Calculated properties

compound & symmetry & case & functional & remark & γ_surf [J m-2] \\
\hline
PdGe64 & R-3m & (02-21) surface & DFT (r2SCAN) & - & 1.07 \\
Y2AuAlO5 & P31m & (11-20) surface & DFT (r2SCAN) & may be polar & 1.03 \\
AlFe2Ta4 & No. 191 & (21-31) surface plane & DFT (r2SCAN) & - & 2.75 \\
Ta6MoN7 & P-6 & (24-61) surface & DFT (r2SCAN) & - & 2.93 \\
WV2 & No. 164 & (21-30) surface plane & DFT (r2SCAN) & - & 2.99 \\
Sc2ZrWRu4 & R-3m & (01-12) surface & DFT (r2SCAN) & - & 2.53 \\
WAlB & Cmcm & (111) surface & DFT (r2SCAN) & - & 2.17 \\
ZnCd2 & No. 164 & (11-22) surface plane & r2SCAN+rVV10 & - & 0.64 \\
Pt8Ba2Rb & No. 8 & (110) surface plane & DFT (r2SCAN) & - & 1.02 \\
ordered Ta0.5Nb0.5 & No. 131 & (001) surface plane & DFT (r2SCAN) & - & 2.45 \\
Rh4Co3Ge & No. 139 & (213) surface plane & DFT (r2SCAN) & - & 1.99 \\
CuMg2 & No. 70 & (112) surface plane & DFT (r2SCAN) & - & 1.09 \\
Al2Ti6N & No. 139 & (211) surface plane & DFT (r2SCAN) & - & 2.19 \\
FeCoSi & Pnma & (201) surface & DFT (r2SCAN) & perhaps lowered by a distortion & 1.89 \\
ZrInAgF8 & No. 2 & (1-20) surface plane & DFT (r2SCAN) & - & 0.45 \\
thortveitite-type Sc2Si2O7 & - & (20-1) surface plane & DFT (r2SCAN) & - & 1.23 \\
Sr2CaMoO6 & P21/c & (100) surface & DFT (r2SCAN) & - & 1.07 \\
ZrPt5Al & C2/m & (71-1) surface & DFT-PBEsol & - & 1.95 \\
PtMo5Ta6 & No. 71 & (123) surface plane & DFT (r2SCAN) & - & 2.92 \\
Ni7MgGe4O16 & No. 166 & (11-26) surface plane & DFT (r2SCAN) & - & 1.79 \\
AlVO3 & R-3 & (10-14) surface & DFT (r2SCAN) & - & 1.66 \\
B3 MgTe & - & (331) surface plane & DFT (r2SCAN) & may be polar & 0.56 \\
Cu3Ba2Si & No. 191 & (10-11) surface plane & DFT (r2SCAN) & - & 0.71 \\
Rh2BeO4 & No. 62 & (103) surface plane & DFT (r2SCAN) & - & 1.67 \\